First-principles data

When the (100) surface of TiCoAl in I4mm (5.6 Å film) is calculated with BEEF-vdW, the density of states within about 0.2 eV of the Fermi level is 1.013 states/eV per atom, the spin polarisation near the Fermi level is -3.55 % and the largest spin moment on one atom is 1.054 μB.
When Pd3Pt4Ru(100) surface in I4/mmm, no. 139 (7.7 Å thick) is calculated with DFT-PBEsol, the density of states within about 0.2 eV of the Fermi level is 1.738 states/eV per atom.
We ran DFT-r2SCAN on InAgSeTe in R3m, no. 160 and found that its density of states within about 0.2 eV of the Fermi level is 0.244 states/eV per atom and its mean Fermi velocity is 3.242 10⁵ m/s.
We ran DFT-PBEsol on the (10-10) surface of Hf6PtTe2 in P-62m (13.2 Å film) and found that its density of states within about 0.2 eV of the Fermi level is 0.910 states/eV per atom.
We ran r2SCAN+rVV10 on the (0001) surface of Pt7Pd2 in P-31m (13.5 Å film) and found that its density of states within about 0.2 eV of the Fermi level is 1.942 states/eV per atom.
We ran DFT-PBEsol on Sc4O(110) surface in Cmce, no. 64 (11.2 Å thick) and found that its density of states within about 0.2 eV of the Fermi level is 1.546 states/eV per atom.
We ran HISS on CoCeGeH(101) surface in P4/nmm, no. 129 (10.4 Å thick) and found that its density of states within about 0.2 eV of the Fermi level is 0.488 states/eV per atom.
When CuSmSb2 in P4/nmm, no. 129 is calculated with DFT-HSE06, the density of states within about 0.2 eV of the Fermi level is 0.505 states/eV per atom, the spin polarisation near the Fermi level is 42.82 % and the largest spin moment on one atom is 5.716 μB.
When Ir5Ta in Cmmm, no. 65 is calculated with MS0, the density of states within about 0.2 eV of the Fermi level is 0.584 states/eV per atom.
We ran HSEsol on V2Ir3Zn in P4/mmm and found that its density of states within about 0.2 eV of the Fermi level is 0.678 states/eV per atom.
We ran DFT-r2SCAN on CuPd2Fe(100) surface in I4/mmm, no. 139 (5.8 Å thick) and found that its density of states within about 0.2 eV of the Fermi level is 0.705 states/eV per atom, its spin polarisation near the Fermi level is -61.98 % and its largest spin moment on one atom is 3.506 μB.
We ran r2SCAN+SOC on Al5Ag4 in P-1, no. 2 and found that its density of states within about 0.2 eV of the Fermi level is 0.287 states/eV per atom.
We ran DFT-PBEsol on BiAu in Fm-3m, no. 225 and found that its density of states within about 0.2 eV of the Fermi level is 0.478 states/eV per atom and its mean Fermi velocity is 13.03 10⁵ m/s.
We ran r2SCAN+rVV10 on NiPtCoSi3 in R3m, no. 160 and found that its density of states within about 0.2 eV of the Fermi level is 0.477 states/eV per atom.
We ran DFT-r2SCAN on Cr3Mn4 in I4/mmm and found that its density of states within about 0.2 eV of the Fermi level is 1.070 states/eV per atom.
When InZnPt(110) surface in F-43m, no. 216 (8.7 Å thick) is calculated with DFT-HSE06 (remark: doubtful: the k-mesh, or the interpolation on it, may be too coarse), the density of states within about 0.2 eV of the Fermi level is 0.374 states/eV per atom.